Formula & Symmetry & Case & Theory & Minimum Ge–Ge distance at maximum stress among atoms that are neighbors in the unstrained crystal [Å] & max. Ge-Ge interatomic distance at max. stress (zero-strain neighbor list) [Å] & Shortest Ge–In bond length at peak stress among bonds present in the unstrained crystal [Å] & max. Ge-In interatomic distance at max. stress (zero-strain neighbor list) [Å] \\
\hline
Ge (germanium) & Fd$\bar{3}$m & ordered alloy with In on 1 of 16 Ge sites, Ge$_{15}$In (F$\bar{4}$3m), uncharged cell, stretched in the [111] direction with all other strains free to relax & DFT-r2SCAN & 2.47 & 2.97 & 2.71 & 2.77 \\